Computed values

compound; case; functional; remark; result
(011) head-to-tail 90° domain wall in ferroelectric orthorhombic ZrO2 (Pca21); a twin that exchanges b and c, by the operation (a,c,-b); r²SCAN+rVV10; not checked against measurements; "domain-wall energy 542 mJ/m²; domain-wall migration barrier for a one-step shift of the whole wall, with O staying in its cation tetrahedron 99.5 mJ/m²; ΔP across the domain wall with O confined to its cation tetrahedron 76.1 μC/cm2; dilatation normal to the domain wall 7 pm"
180° (010) wall between ferroelectric domains of Pca21 orthorhombic HfO2; with the tetragonal pattern reversed and the polar layers shifted by half a cell, at +1% biaxial strain across the polar axis; HSE06 on r²SCAN+rVV10 geometries; not checked against measurements; "domain-wall energy 412.1 mJ/m²; domain-wall migration barrier for a one-step shift of the whole wall, with O staying in its cation tetrahedron 214.6 mJ/m²"